Computed values

crystal; functional; minimum distance across the interface d_min [Å]; interface dipole (ID) [eV]
SrBi2Ta2O9 (100) [Cmc21] with a NaCl (100) [Fm-3m] overlayer; r2SCAN+rVV10; 2.28; -1.37
Ca3PN (110) [Pm-3m] with a Mg (0001) [P63/mmc] overlayer; r2SCAN+rVV10; 2.07; 1.88
GaAsO4 (0001) [P3121] with an Au (111) [Fm-3m] overlayer, lattice match 3; r2SCAN+rVV10; 2.23; -0.870
HfO2 (111) [P21/c] with a BaMoO3 (100) [Pm-3m] overlayer; r2SCAN+rVV10; 2.06; -0.533